Calculated properties

## Na3BrI2 (space group Cc, No. 9)
DFT (PBEsol) results
ΔHf: -1.4 eV per atom

## MgLi2SiS4 (space group I-42m)
r2SCAN meta-GGA results
median photon energy of the optical transitions: 7.829 eV

## Sc2Bi2Sb2Te9 (space group Cm, No. 8), under 4 GPa pressure
rev-vdW-DF2 results
remark: doubtful: the gap is so narrow that the bands may be inverted
direction-averaged hole mass mh (harmonic mean): 0.159 m_0

## NbSnPtS6 (space group P3m1, No. 156), +1.12% shear, axes [1-100] and [11-20]
HSE06 hybrid DFT results
calculated E_gap: 0.0 eV